Calculated properties

β-Si₃N₄(0001) with 6.0 OH and 6.0 NH per nm², after adsorbing 0.7 HCl per nm², reaction HCl(g) → HCl(surface, split or whole), in-plane supercell area: 1.50 nm2
functional: HSE06//r2SCAN+rVV10
remark: not checked against measurements; the starting surface has a lower form
average ΔE of reaction over the coverage range from zero to the present coverage: -0.29 eV